Simulation summary

| formula | space group | system | method | principal ¹⁷O hyperfine value (smallest in size) [MHz] | principal ¹⁷O hyperfine value (middle in size) [MHz] | principal ¹⁷O hyperfine value (largest in size) [MHz] | core-polarization part of the isotropic ¹⁷O hyperfine coupling [MHz] |
|---|---|---|---|---|---|---|---|
| α-quartz silica | P3₂21 | C_Si–F_O, charge 0, spin 1/2, about C1 symmetry, nucleus: O with 2 Si at 1.61 Å, 3.76 Å from the atom with the most spin | HSE06 | -5.33 | -5.41 | -6.86 | 0.18 |